[ωB97M-V/C-PCM//B3LYP-D4] HF-mediated Si–O bond scission in aqueous SiF3-OHf(OH)3 (a molecular model of hafnium silicate), 3 further explicit waters, etchant at 1 mol/L, associative path (remark: this method missed its lab check; the metal has fewer neighbors than in many solids, so may react far more easily than its film; the metal may hold too few waters; forms with a further bridge, which can be much lower, were left out): effective activation Gibbs energy at 25 °C (maximum rise above the lowest preceding minimum, reactants included) = 37.5 kJ mol⁻¹, log10 of the per-bond transition state theory rate in s⁻¹ at 25 °C in 1 M etchant = 6.2
[transition-state theory with Eckart tunneling on PW6B95-D3(BJ)//ωB97X-D3(BJ)] the gas-phase protolysis TiF4 + CH3SH → Ti(CH3S)F3 + HF (remark: the same calculation in ωB97M-V missed its lab check on rates): log₁₀ of the second-order rate constant (cm³ molecule⁻¹ s⁻¹) in the infinite-pressure limit at 100 °C = -24.2, log₁₀ of the second-order rate constant (cm³ molecule⁻¹ s⁻¹) in the infinite-pressure limit at 200 °C = -22.0, log₁₀ of the second-order rate constant (cm³ molecule⁻¹ s⁻¹) in the infinite-pressure limit at 300 °C = -20.5, log₁₀ of the second-order rate constant (cm³ molecule⁻¹ s⁻¹) in the infinite-pressure limit at 400 °C = -19.4
[TASK on r²SCAN geometries] heavily carbon-doped BAs (F-43m, 2.3×10²¹ dopant atoms/cm³ on 6.25% of the boron sites), periodic array of neutral dopants, at the undoped r2SCAN lattice, no spin-orbit coupling (remark: not checked against measurements): rigid-band E_F − E_CBM of the pure host at equal electron concentration = 0.464 eV, density of states at the Fermi energy for a rigid-band model of the pristine host with equal electron density = 8.9e+21 per eV per cm³
[r²SCAN+rVV10] α-cristobalite SiO2(101) with a single-silanol density of 4.9 nm⁻², reaction O-W(NtBu)2(NMe2)* + H2O2 → O-W(NtBu)2(OOH)* + HNMe2 (co-reactant's ligand exchange; following O-H* + W(NtBu)2(NMe2)2 → O-W(NtBu)2(NMe2)* + HNMe2; the grafted W is bonded to one O of the surface), 1.63 nm² cell: energy of the slab's highest occupied state with respect to vacuum after reaction and desorption of any gaseous byproduct = -5.99 eV, vacuum-referenced LUMO level of the slab after the step and desorption of any gaseous product = -2.17 eV, post-step minus pre-step surface dipole moment per cell (outward positive, any released gas excluded) = 0.08 e Å
[DD-r²SCAN] α-GaN, Cd–Ca complex (Cd(Ga)–Ca(Ga)), net spin 1 μB at charge +1 and 0 μB at charge 0 (remark: the spin is unsure; may be a broken-symmetry spin state): trap level E_t − E_v (0/+) = 0.26 eV, trap depth E_c − E_t (0/+) = 3.43 eV
[PBEsol on HSE06 geometries] monoclinic HfO2 (P21/c), La on Hf's site next to Lu on Hf's site, charge -1, spin 1/2, about C1 symmetry, nucleus: Lu with 7 O at 2.13 to 2.47 Å, part of the defect, 2.14 Å from the atom with the most spin (remark: this charge is never the stable one; the isotropic part lacks core polarization): ¹⁷⁵Lu isotropic hyperfine parameter a = -31.0 MHz, anisotropic ¹⁷⁵Lu hyperfine constant b (A∥ = a + 2b) = 5.39 MHz
[HSE06] diamond cubic Si (Fd-3m, cubic), Cl–Te complex (Cl(i)–Te(Si)), in its lowest form at each charge: lowest principal elastic dipole moment at charge +1 and E_F = E_v (positive sign: defect expands the lattice) = 10.4 eV, P_2 (principal elastic dipole components ordered P_1 ≤ P_2 ≤ P_3, positive = expansive), q = +1, E_F = E_VBM = 13.0 eV, P_max(q = +1, E_F = E_VBM), largest eigenvalue of the elastic dipole tensor (positive = expansion) = 33.5 eV
[DD-PBE0 + transition-state theory with r²SCAN prefactors] O interstitial in an amorphous Ga-Zn mixed oxide (Ga:Zn = 1:1 by moles of metal), mean over sites (remark: a learned potential made the glass; not checked against measurements; it may sooner change its charge at most sites; a lower hop is often missed): log₁₀(k/s⁻¹) for lowest-barrier transfer of the O–O bond to a new O pair, q = 0, 100 °C = -7.4, log₁₀(k/s⁻¹) for lowest-barrier transfer of the O–O bond to a new O pair, q = 0, 250 °C = -1.5, log₁₀(k/s⁻¹) for lowest-barrier transfer of the O–O bond to a new O pair, q = 0, 400 °C = 1.7
[LDA on r²SCAN+rVV10 geometries] orthorhombic (Pca2_1) Hf0.5Zr0.5O2(001) ferroelectric capacitor with Ti-terminated TiN(111) electrodes at zero bias, 8 cation planes thick, ordered alloy, rock-salt TiN strained to fit the film, single domain, polarization counted from cubic fluorite, with Sn in place of all the outermost cations at its top interface, polarized toward the top interface (remark: the same calculation in HSE06 missed its lab check; an interface reacted): φ_Bn at the interface where P points from the electrode into the film = 0.81 eV, electron SBH at the interface on the head side of the polarization vector = 1.58 eV, hole Schottky barrier height with polarization pointing away from the interface = 3.22 eV, hole barrier height for polarization directed toward the interface = 2.45 eV
[HSE06] monoclinic ZrO2, Au-for-Zr substitution, net spin 1 μB at charge 0 and 0 μB at charge -1 (remark: one charge is never the lowest (negative U); the host also self-traps holes; from an extrapolated curve; such barriers missed their lab check, and real ones can be far lower): classical activation energy for hole capture at charge -1, from the CC diagram = 0.00 eV, activation barrier for capture of a hole at charge -1, Marcus model = 0.01 eV
[r²SCAN+rVV10//rev-vdW-DF2] CH3OH* → CH2OH* + H* on Ru(10-15) with 1.2 chd per nm², 1.69 nm² cell, chd: 1,3-cyclohexadiene (remark: the same calculation in rev-vdW-DF2 missed its lab check on clean surfaces' barriers; any barrier to entering the layer is left out): transition-state level on the energy profile, with the gas-phase reactant as zero = -0.49 eV
[HSE06] beta-Ga2O3 (C2/m), Mg on Ga's site next to interstitial Ga, charge +1, spin 1/2, on the Ga site with 6 O at a mean 2.00 Å, about C1 symmetry, nucleus: Mg with 6 O at 2.01 to 2.17 Å, part of the defect, 3.22 Å from the atom with the most spin (remark: this charge is never the stable one; the isotropic part lacks core polarization): principal value of A(²⁵Mg) with the lowest magnitude = 0.12 MHz, intermediate-magnitude principal value of the ²⁵Mg hyperfine tensor = -0.12 MHz, largest-magnitude principal value of the ²⁵Mg hyperfine tensor = 0.20 MHz
[r²SCAN] h-BN, Al-for-B substitution, net spin 0 μB at charge 0 and 1 μB at charge -1 (remark: one charge is never the lowest (negative U); one vibration describes it poorly; from an extrapolated curve; such values missed their lab check): Huang–Rhys factor in charge state -1, starting from the geometry of charge state 0 = 55
[rev-vdW-DF2] N2H4 on the (211) surface of iridium precovered with 12.8 fluorine atoms per nm², 1.09 nm² cell (remark: this method missed its lab check on clean surfaces; the layer rearranges into a higher form than its reference, and a lower one may exist): binding energy to the surface (negative if bound) = -3.64 eV, change in E_ads with respect to the pristine surface (positive = less strongly bound) = -1.56 eV
[r²SCAN+rVV10] (0001) surface of β-Si3N4 bearing 6.0 NH2 and 6.0 NH per square nanometer, band of the rock of CH3 bonded to C (mixed with the Mo-N stretch of N bonded to C and Mo; the highest in wavenumber of 4 such; one mode per cell) at the reacting site after the step N-H* + Mo(NtBu)2(NMe2)2 → N-Mo(NtBu)2(NMe2)* + HNMe2, 1.5 nm² cell (remark: such values missed their lab check in r2SCAN+rVV10; the product may have lower forms): harm. freq. = 1175 cm-1, harmonic wavenumber after deuteration (H → D) = 1044 cm-1
[LAK on r²SCAN geometries] amorphous In-Ga-Zn-O (In:Ga:Zn = 2:1:2), Ga atom (with a share of the trapped electrons; neighbours O at 1.92, 1.94 and 2.01 Å; nearest metal Zn at 2.49 Å; 1.58 Å from the defect) at an O vacancy (charge 0; the missing O was bonded to 2 In, 1 Ga and 1 Zn; nearest metals Zn at 1.5 Å, Ga at 1.6 Å, In at 2.7 Å, In at 2.7 Å and Zn at 3.2 Å) (remark: such values missed their lab check; a learned potential made the glass): ⁷¹Ga quadrupolar coupling constant C_Q = -16.1 MHz, quadrupolar asymmetry parameter η_Q = 0.56